| Crystal | Space group | Method | Result |
|---|---|---|---|
| BaPdGe2 | Pmmn | r2SCAN | B0 58 GPa |
| Y5Br8 | C2/m, #12 | r2SCAN+rVV10 | ρλ product along the least favorable axis 901 ×10⁻¹⁶ Ω m² |
| CrKRbO4 | P2_1/m, #11 | r2SCAN shifted to the HSE06 gap | n(0) 1.82; ion-clamped dielectric constant 3.31; RI at 589 nm 1.87; birefringence in the long-wavelength limit 0.032; refractive-index anisotropy at 589 nm 0.036; Abbe's number 22 |
| Ag2BaSiO4 | I222, #23 | r2SCAN | distance to the convex hull 65 meV/atom; E_coh 4.99 eV/atom; mass density 6.28 g/cm3 |
| CuMg2La | Cmcm, #63 | r2SCAN | ε2^inter(0.5 eV) 49; ε2^inter(0.75 eV) 52; ε2^inter(1 eV) 34; ε2^inter(1.25 eV) 30; ε2^inter(1.5 eV) 36; ε2^inter(2 eV) 22 |
| Sn2ZnGd | P4/nmm, #129 | r2SCAN | ρλ product along the least favorable axis 24.1 ×10⁻¹⁶ Ω m² |
| ScRbSe2 | P6_3/mmc, #194 | r2SCAN with spin–orbit coupling | spin splitting of the valence band 0.00 meV; valence-band spin-splitting coefficient α 0.00 eV Å; conduction-band spin splitting 0.00 meV; CB spin-splitting coefficient α 0.00 eV Å |
| ZnPt6Ni5 | Immm, #71 | r2SCAN | saturation magnetization 0.48 T; P(EF) -60 % |
| tetragonal Cr2B | - | r2SCAN | absolute value of the nuclear quadrupole coupling constant of boron 1.10 MHz; highest B NQR frequency 0.550 MHz |
| ScZr2Ir4Zn | R-3m | r2SCAN | Fermi-level density of states 0.44 per eV per atom |
| Ga8Mg3La3 | Immm, #71 | r2SCAN | G 41.1 GPa; modulus of elasticity in tension 102 GPa; negative ratio of transverse to axial strain 0.24; mass density 5.80 g/cm3; bulk modulus 64.9 GPa; universal anisotropic index 0.60 |
| In2Y | I4_1/amd, #141 | r2SCAN | ρλ product along the least favorable axis 41.2 ×10⁻¹⁶ Ω m² |